Simulation summary

[HSE06 on r²SCAN+rVV10 geometries] 1L-SnTe in the SnS-type phase, non-polar counterpart constrained to the polar unit cell, with +1% strain applied biaxially (remark: not checked against measurements): total energy minus that of the polar form = 30.95 meV per 4-atom cell
[ωB97M-V//ωB97X-D3(BJ)] gas-phase dissociation AlMe3(NHMe2)⁺ → AlMe2(NHMe2) + CH3⁺ (remark: not checked against measurements): fragmentation energy at 0 K = 5.70 eV